Simulation summary

Task: estimate the HSE06 with spin–orbit coupling result for p-type carriers in AgK2Sb (Cmcm).
Answer: Seebeck coefficient α for a doping density of 1e+18/cm³ at 600 K 756 uV/K, Seebeck coefficient α for a doping density of 1e+19/cm³ at 600 K 558 uV/K, Seebeck coefficient α for a doping density of 1e+20/cm³ at 600 K 363 uV/K and Seebeck coefficient α for a doping density of 1e+21/cm³ at 600 K 183 uV/K